crystal & system & method & remark & quadrupolar coupling constant of ⁹¹Zr [MHz] \\
\hline
m-ZrO$_{2}$ & osmium on the zirconium site (Os$_\text{Zr}$), charge 0, spin 1, about C1 symmetry, nucleus: Zr with 7 O at 2.06 to 2.33 Å, 3.36 Å from the atom with the most spin & r2SCAN on HSE06 geometries & not checked against measurements & -25.8 \\